We ran rSCAN on Al2InGaP4 [P-42m] (remark: doubtful) and found that its mean electron effective mass is 0.21 electron masses.